Computed values

r²SCAN run on monoclinic HfO2 [P21/c], vacancy of Hf next to a vacancy of O, on the O site with 3 Hf neighbours at a mean 2.08 Å, net spin 0 μB at charge -2 and 1 μB at charge -3, in a metastable form at charge -3 (remark: from an extrapolated curve; such barriers missed their lab check, and real ones can be far lower) finished: Marcus capture barrier (electron capture at charge -2) = 0.23 eV
PBEsol run on tetragonal (P42/nmc) Hf0.5Zr0.5O2 with Sr on 3.12% of the cation sites, compensating vacancies on 1.56% of the O sites and uncompensated vacancies on 1.56% of the O sites, stress-free, one quasi-random Zr16Hf15SrO62 cell (remark: the same calculation in r2SCAN+rVV10 missed its lab check; the tetragonal cell is distorted, and is tetragonal only on average) finished: energy relative to the polar Pca21 phase = 19.0 meV per formula unit